First-principles data

Within r2SCAN+rVV10, an isolated nickel adatom on the (111) surface of silver subjected to 3% tensile biaxial strain is found to have a minimum adatom–Ag distance at the TS of the lowest-barrier hop of 2.47 Å, an elevation above the unadsorbed surface's outermost atom at the activated state of the easiest hop of 1.73 Å, a Bader charge at the saddle point for the most favorable hop of 0.10 e and an abs(ms) of the adatom from Hirshfeld partitioning, saddle point of the lowest-barrier hop of 1.11 μ_B.